{"compound": "clean (100)-oriented TiN surface", "system": "reaction ZrCl4 → ZrCl3* + Cl* at a full inhibitor layer of aniline (bound by aniline → C6H6N* + ½ H2; 4.5 per nm²), less one molecule per cell,, slab cell with a surface area of 1.78 nm²", "method": "r²SCAN+rVV10", "remark": "not checked against measurements; its electronic state is in doubt", "reaction energy (from the separated reactants to the adsorbed products) [eV]": -1.30}